HSE06 + spin-orbit coupling run on MgIn2SnO6 (space group R3), electrons finished: thermopower at 600 K for a doping level of 1e+18 cm⁻³ = -409 uV/K, thermopower at 600 K for a doping level of 1e+19 cm⁻³ = -218 uV/K, thermopower at 600 K for a doping level of 1e+20 cm⁻³ = -73 uV/K